Simulation summary

| Crystal | Space group | System | Theory | Result |
|---|---|---|---|---|
| cotunnite (PbCl$_{2}$) | - | +3.6% biaxial strain in the (010) plane, other dimensions held | DFT-PBEsol | average nearest-neighbour interatomic distance 2.823 Å; shortest Pb nearest-neighbour distance 2.788 Å; longest Pb bond length in the first coordination shell 3.234 Å |
| orthorhombic PbSnSSe | No. 25 | +2.4% shear strain between [100] and [010] | DFT-PBE | average nearest-neighbour interatomic distance 2.900 Å; shortest Sn nearest-neighbour distance 2.894 Å; longest Sn bond length in the first coordination shell 3.162 Å |
| W4CoAg | R-3m | on the lattice of W4CoCu | DFT-PBEsol | average nearest-neighbour interatomic distance 2.407 Å; ⟨d⟩ from the Ag site to its 8 NNs 2.546 Å |
| zircon-type TmVO$_{4}$ | - | +2% uniaxial strain along [110], other dimensions held | DFT-PBE | average nearest-neighbour interatomic distance 1.827 Å; shortest O nearest-neighbour distance 1.726 Å; longest O bond length in the first coordination shell 1.726 Å |
| Sr2PbMoO6 | Fm-3m | on the lattice of Sr2CaMoO6 | DFT-PBEsol | average nearest-neighbour interatomic distance 2.120 Å; ⟨d⟩ from the Pb site to its 6 NNs 2.224 Å |
| orthorhombic Fe$_{4}$Ni | No. 69 | -1.5% biaxial strain in the (001) plane, other dimensions held | DFT (LDA) | average nearest-neighbour interatomic distance 2.342 Å; shortest Ni nearest-neighbour distance 2.342 Å; longest Ni bond length in the first coordination shell 2.362 Å |
| tetragonal LiBGeO$_{4}$ | No. 82 | +3% shear strain between [110] and [001] | DFT-PBE | average nearest-neighbour interatomic distance 1.599 Å; shortest B nearest-neighbour distance 1.478 Å; longest B bond length in the first coordination shell 1.493 Å |
| TaSiC2 | P3m1 | +2.25% shear strain between [11-20] and [1-100] | DFT-PBEsol | average nearest-neighbour interatomic distance 1.950 Å; shortest Ta nearest-neighbour distance 2.044 Å; longest Ta bond length in the first coordination shell 2.161 Å |
| monoclinic AuAg | No. 6 | +1.5% shear strain between [010] and [001] | DFT-PBEsol | average nearest-neighbour interatomic distance 2.846 Å; shortest Ag nearest-neighbour distance 2.836 Å; longest Ag bond length in the first coordination shell 2.928 Å |
| trigonal Cd$_{2}$MgSeTe$_{2}$ | No. 156 | +2% biaxial strain in the (0001) plane, other dimensions held | DFT-PBE | average nearest-neighbour interatomic distance 2.766 Å; shortest Mg nearest-neighbour distance 2.607 Å; longest Mg bond length in the first coordination shell 2.843 Å |
| monoclinic In$_{6}$S$_{7}$ | No. 11 | on the lattice of In6Se7 | DFT-PBEsol | average nearest-neighbour interatomic distance 2.624 Å; average distance from the S site to its first coordination shell 2.712 Å |
| CdI$_{2}$ | - | two-dimensional (2D) nanosheet, +3% biaxial strain in its plane | DFT-PBEsol | average nearest-neighbour interatomic distance 3.004 Å; thickness between the outermost atoms 3.303 Å; shortest Cd nearest-neighbour distance 3.004 Å; longest Cd bond length in the first coordination shell 3.004 Å |
| orthorhombic Sr$_{2}$CuO$_{3}$ | No. 71 | on the lattice of Sr2PdO3 | DFT-PBE | average nearest-neighbour interatomic distance 2.186 Å; ⟨d⟩ from the Cu site to its 4 NNs 1.998 Å |
| orthorhombic Zr$_{3}$GeO$_{8}$ | No. 38 | on the lattice of Zr3HfO8 | DFT-PBEsol | average nearest-neighbour interatomic distance 1.982 Å; ⟨d⟩ from the Ge site to its 4 NNs 1.932 Å |
| trigonal GaAlBi$_{2}$ | No. 156 | +3% biaxial strain in the (0001) plane, other dimensions held | DFT-PBEsol | average nearest-neighbour interatomic distance 2.790 Å; shortest Bi nearest-neighbour distance 2.782 Å; longest Bi bond length in the first coordination shell 2.804 Å |
| TaW2MoN4 | P3m1 | +2.4% biaxial strain in the (0001) plane, other dimensions held | DFT-PBEsol | average nearest-neighbour interatomic distance 1.996 Å; shortest W nearest-neighbour distance 1.975 Å; longest W bond length in the first coordination shell 2.110 Å |
| tetragonal V$_{2}$MnRu | No. 123 | on the lattice of V2MnCo | DFT-PBEsol | average nearest-neighbour interatomic distance 2.437 Å; ⟨d⟩ from the Ru site to its 8 NNs 2.516 Å |
| GeSb$_{2}$Se$_{2}$Te$_{2}$ | - | two-dimensional (2D) nanosheet, +2.4% biaxial strain in its plane | DFT-PBEsol | average nearest-neighbour interatomic distance 2.861 Å; thickness between the outermost atoms 10.37 Å; shortest Ge nearest-neighbour distance 2.662 Å; longest Ge bond length in the first coordination shell 2.662 Å |
| tetragonal HfZrO$_{4}$ | No. 115 | +1.2% shear strain between [001] and [110] | DFT-PBEsol | average nearest-neighbour interatomic distance 2.066 Å; shortest Hf nearest-neighbour distance 2.060 Å; longest Hf bond length in the first coordination shell 2.063 Å |
| tetragonal Fe$_{3}$Co$_{3}$Zn$_{2}$C$_{2}$ | No. 99 | +2% biaxial strain in the (001) plane, other dimensions held | DFT-PBEsol | average nearest-neighbour interatomic distance 2.020 Å; shortest C nearest-neighbour distance 1.843 Å; longest C bond length in the first coordination shell 1.890 Å |
| cubic Ag$_{2}$CoSb | No. 225 | on the lattice of Ag2CoAl | DFT-PBE | average nearest-neighbour interatomic distance 2.701 Å; ⟨d⟩ from the Sb site to its 8 NNs 2.701 Å |
| orthorhombic Sn$_{2}$HfTiO$_{6}$ | No. 38 | on the lattice of Pb2HfTiO6 | DFT (r2SCAN) | average nearest-neighbour interatomic distance 1.971 Å; ⟨d⟩ from the Sn site to its 5 NNs 2.457 Å |
| h-BN | P63/mmc | -2.4% uniaxial strain along [11-20], other dimensions held | rev-vdW-DF2 | average nearest-neighbour interatomic distance 1.427 Å; shortest B nearest-neighbour distance 1.427 Å; longest B bond length in the first coordination shell 1.441 Å |
| monoclinic ScCu$_{2}$InO$_{4}$ | No. 12 | +3.6% biaxial strain in the (100) plane, other dimensions held | DFT-PBEsol | average nearest-neighbour interatomic distance 1.929 Å; shortest O nearest-neighbour distance 1.837 Å; longest O bond length in the first coordination shell 1.845 Å |